Simulation summary

Formula & Space group & Theory & Result \\
\hline
orthorhombic NbNi$_{2}$B$_{4}$ & #71 & DFT (r2SCAN) & minimum B–B interatomic distance 1.76 Å; d$_{NN}$(Ni–B) 2.06 Å; d$_{NN}$(Nb–B) 2.39 Å \\
trigonal Ti$_{2}$N & #164 & DFT (r2SCAN) & average Bader volume per Ti atom 12.8 Å³; average Bader volume per N atom 11.3 Å³ \\
monoclinic Sr$_{3}$OTe$_{2}$ & #15 & r2SCAN+rVV10 & electron density-of-states effective mass 1.2 m0; effective conduction band density of states (300 K) 3.2e+19 cm⁻³; energy separation to the next conduction band 0.06 eV; valence-band hole effective mass 1.6 m0; effective hole mass for density of states calculations 2.6 m0; 300 K effective density of valence-band states N$_{V}$ 1.1e+20 cm⁻³ \\
trigonal CsTlRuCl$_{6}$ & #149 & r2SCAN+rVV10 shifted to the HSE06 gap & refractive index at 589 nm (E ⊥ c) 0.09; index of refraction for c-polarized light (589 nm) 1.91 \\
orthorhombic ZrAuZnSn & #47 & DFT (r2SCAN) & G 51.9 GPa; tensile modulus 136 GPa; Poisson's ratio ν 0.31; ρ 10.3 g/cm3; modulus of hydrostatic compression 116 GPa; universal anisotropy index (5G_V/G$_{R}$ + K$_{V}$/K$_{R}$ − 6) 0.18 \\
triclinic Sc(NH$_{3}$)$_{3}$Cl$_{3}$ & #2 & r2SCAN+rVV10 & valence-band separation E$_{v1}$ − E$_{v2}$ 0.01 eV \\
monoclinic Y$_{6}$BiP$_{2}$S$_{3}$ & #12 & DFT (r2SCAN) & d$_{NN}$(Y–S) 2.74 Å; d$_{NN}$(Y–P) 2.78 Å; d$_{NN}$(Y–Bi) 3.00 Å \\
AuSn & Fddd & DFT (r2SCAN) & d$_{NN}$(Au–Sn) 2.82 Å \\
Hf2TiRh4As4 & Pm & DFT (r2SCAN) & DOS at E$_{F}$ 0.70 per eV per atom \\
Sr3CaSb2 & Immm & r2SCAN+rVV10 & Sb 5s orbital occupancy per atom 1.8; occupied Sb 5s band center relative to the Fermi level -9.26 eV; Sb 5p orbital occupancy per atom 5.0; occupied Sb 5p band center relative to the Fermi level -2.41 eV \\
monoclinic Hg$_{2}$In$_{3}$TiCl$_{6}$ & #12 & r2SCAN+U+rVV10 & magnetic moment at the Ti site 0.85 μB \\
orthorhombic TlP$_{4}$N$_{7}$ & #31 & DFT (r2SCAN) & energy above the convex hull 7 meV/atom; E$_{coh}$ 4.55 eV per atom; ρ 4.96 g/cm3; formation energy with SOC -0.443 eV per atom \\
C18H12ClN2O2Rh & P-1 & r2SCAN+rVV10 shifted to the HSE06 gap & RI (long-wavelength limit) 2.00; high-frequency dielectric constant 4.02; index of refraction at 589 nm 2.22; optical anisotropy Δn in the long-wavelength limit 0.630; birefringence Δn at 589 nm 0.989; direct absorption onset at α = 1 μm⁻¹ 2.72 eV \\
orthorhombic C$_{6}$H$_{4}$N$_{2}$O$_{5}$ & #19 & r2SCAN+rVV10 & electron density-of-states effective mass 5.3 m0; effective conduction band density of states (300 K) 3e+20 cm⁻³; energy separation to the next conduction band 0.00 eV; valence-band hole effective mass 1.9 m0; effective hole mass for density of states calculations 7.7 m0; 300 K effective density of valence-band states N$_{V}$ 5.4e+20 cm⁻³ \\
orthorhombic CuS$_{2}$F & #20 & r2SCAN+rVV10 & reflectivity (450 nm) 50 %; reflectivity (550 nm) 53 %; reflectivity (633 nm) 49 %; reflectivity (650 nm) 49 % \\
orthorhombic CaNi$_{2}$Ga$_{5}$ & #71 & DFT (r2SCAN) & color coordinate L* 80; CIELAB a* (+ red, − green) 1; b* (CIELAB color) 7; chroma (C*$_{ab}$) 7 \\